Computed values

With HSE06 hybrid DFT, we obtain for the Cu2InGaSe2Te2(100) surface in C2 (8.8 Å slab) an E_vac − E_VBM of 5.15 eV.
With r2SCAN meta-GGA, we obtain for Sr3Sn2GeF18 in Immm a calculated band gap of 6.58 eV.
Calculations on a neutral Mo vacancy (V(Mo)) in Nb3Mo2 in I4/mmm (25-atom supercell, Mo-rich conditions) with SG4 yield an E_form of 3.20 eV.
With r2SCAN meta-GGA, we obtain for Sr3Mg9Zn2 in Immm an a-axis length of 4.906 Å, a length of lattice vector b of 11.07 Å and a lattice constant c of 14.19 Å.
With r2SCAN meta-GGA, we obtain for the Ga2Al2NP3(11-20) surface in P3m1 (5.5 Å slab) (remark: doubtful: it includes the strain energy of another functional's geometry) a surface energy of 0.73 J/m^2.
With r2SCAN+rVV10, we obtain for Pd substituting for Ga in alpha-AgGaO2 in R-3m (1 in 7) a net spin magnetic moment per cell of 0.935 μB and a largest local magnetic moment (spin contribution) of 0.573 μB.
Calculations on the Pt5Al(100) surface in C2/m (11.5 Å slab) with HSE06 hybrid DFT (remark: doubtful: it includes the strain energy of another functional's geometry) yield a surface energy of 1.65 J/m^2.
With HSE06 hybrid DFT, we obtain for Ir2BiSbSe2 in P2_1 an E_onset (α = 10 μm⁻¹) of 2.137 eV, a reflectance at 589 nm of 43.32 %, a refractive index n (λ = 589 nm) of 4.813, an absorption index k at 589 nm of 0.415, a refractive index n (λ = 193 nm) of 1.999 and an absorption index k at 193 nm of 2.385.
Calculations on a neutral Ca vacancy (V(Ca)) in Ca2Pd2Cu in Immm (30-atom cell, μ_i = μ_i(pure element)) with DFT (PBEsol) yield an E_form of 2.69 eV.
Calculations on the CrRh5(010) surface in Cmmm (5.6 Å slab) with r2SCAN+rVV10 (remark: doubtful) yield a net spin moment of 0.19 Bohr magnetons per atom.
With r2SCAN meta-GGA, we obtain for the BaSrIrGa(11-20) surface in R3m (8.7 Å slab) an average DOS within approximately ±0.2 eV of the Fermi level of 0.702 states/eV per atom.
With r2SCAN+rVV10, we obtain for BaBiO3 in R3 a calculated widest DOS gap near the Fermi level E_F of 2.027 eV and a calculated highest occupied to lowest unoccupied eigenvalue gap of 2.027 eV.